compound & theory & remark & result \\
\hline
InP(110)/TiPtGe(110) & r2SCAN+rVV10 & - & ideal work of separation 2.51 J m⁻²; minimum atom–atom distance between film and substrate 2.48 angstrom; interface dipole -0.18 eV \\
Cr(110) on Y2Si2O7(110) (thortveitite structure) & r2SCAN+rVV10 & this method failed a lab check: a work of adhesion's change between two substrates & ideal work of separation 1.59 J m⁻²; adhesion energy Wad (capped at twice the metal's surface energy) 1.59 J m⁻²; θc 120 degrees \\
P21/c NdS2(100) on Fm-3m CrN(100) & r2SCAN+rVV10 & - & ideal work of separation 0.89 J m⁻²; minimum atom–atom distance between film and substrate 2.49 angstrom; interface dipole 0.46 eV \\
InGaP2(001) [zincblende (100)]/Sr2Si(001) & r2SCAN+rVV10 & - & ideal work of separation 1.39 J m⁻²; minimum atom–atom distance between film and substrate 2.38 angstrom; interface dipole 2.13 eV \\
YH2(110)/Cu3Au(110) & r2SCAN+rVV10 & - & ideal work of separation 2.56 J m⁻²; minimum atom–atom distance between film and substrate 1.71 angstrom; ΔΦ (YH2 relative to Cu3Au) -2.69 eV \\
P6/mmm TaB2(10-12) on Fddd BaAu2P4(011) & r2SCAN+rVV10 & this method failed a lab check: work of separation & ideal work of separation 2.55 J m⁻² \\
Sr(0001)/Nb2AlC(0001) & r2SCAN+rVV10 & - & ideal work of separation 2.08 J m⁻²; minimum atom–atom distance between film and substrate 3.14 angstrom; ΔΦ (Sr relative to Nb2AlC) -1.96 eV \\
CdO(100)/SnSe2(0001) & r2SCAN+rVV10 & - & ideal work of separation 0.49 J m⁻²; minimum atom–atom distance between film and substrate 2.96 angstrom; interface dipole -0.48 eV \\
SiTe2(10-10)/LaVO4(001) & r2SCAN+rVV10 & this method failed a lab check: work of separation & ideal work of separation 0.28 J m⁻² \\
Sr3Ti2O7(001)/SbI3(01-12) & r2SCAN+rVV10 & - & ideal work of separation 0.29 J m⁻²; minimum atom–atom distance between film and substrate 3.34 angstrom; interface dipole -0.64 eV \\
MgH2(100)/PbS(100) & r2SCAN+rVV10 & - & ideal work of separation 0.33 J m⁻²; minimum atom–atom distance between film and substrate 2.58 angstrom; interface dipole 0.63 eV \\
P63/mcm Zr5Al3C(10-10) on Pm-3m Ca3SnO(110) & r2SCAN+rVV10 & this method failed a lab check: work of separation & ideal work of separation 1.36 J m⁻² \\
W(110)/Ti2N(111) stack & r2SCAN+rVV10 & - & ideal work of separation 3.93 J m⁻²; adhesion energy Wad (capped at twice the metal's surface energy) 3.93 J m⁻²; θc 90 degrees; interlayer distance at the interface 2.06 angstrom \\
Sb2Te(0001)/NiSi(111) & r2SCAN+rVV10 & - & ideal work of separation 1.48 J m⁻²; minimum atom–atom distance between film and substrate 2.40 angstrom; ΔΦ (Sb2Te relative to NiSi) -0.06 eV \\
P-31m SrSb2O6(10-12) on Pbcn Rh2O3(100) & r2SCAN+rVV10 & - & ideal work of separation 1.63 J m⁻²; minimum atom–atom distance between film and substrate 2.02 angstrom; interface dipole 0.45 eV \\
ScSi(010)/Rb2ZnCl4(001) & r2SCAN+rVV10 & this method failed a lab check: work of separation & ideal work of separation 0.38 J m⁻² \\
CrSb(0001)/BaAg5(10-10) & r2SCAN+rVV10 & - & ideal work of separation 1.64 J m⁻²; minimum atom–atom distance between film and substrate 2.72 angstrom; ΔΦ (CrSb relative to BaAg5) 1.85 eV \\
Ag(111)/OsB2(210) stack & r2SCAN+rVV10 & - & ideal work of separation 2.29 J m⁻²; adhesion energy Wad (capped at twice the metal's surface energy) 2.29 J m⁻²; θc 32 degrees; interlayer distance at the interface 1.54 angstrom \\
Im-3m Ir3Ge7(100) on Fm-3m LiBr(100) & r2SCAN+rVV10 & this method failed a lab check: work of separation & ideal work of separation 0.41 J m⁻² \\
Ni2Si(100)/LiB3O5(100) & r2SCAN+rVV10 & this method failed a lab check: work of separation & ideal work of separation 0.58 J m⁻² \\
Pd4S(001)/tetragonal ZrO2(001) & r2SCAN+rVV10 & this method failed a lab check: work of separation & ideal work of separation 1.30 J m⁻² \\
LaScO3(100)/Bi2MoO6(100) & r2SCAN+rVV10 & - & ideal work of separation 1.62 J m⁻²; minimum atom–atom distance between film and substrate 2.02 angstrom; interface dipole -0.89 eV \\
HfS2(0001)/BeO(11-20) & r2SCAN+rVV10 & - & ideal work of separation 0.31 J m⁻²; minimum atom–atom distance between film and substrate 2.91 angstrom; interface dipole -0.18 eV \\
Cmcm Nb2B3(010) on Pnma CuSbS2(001) & r2SCAN+rVV10 & this method failed a lab check: work of separation & ideal work of separation 2.71 J m⁻² \\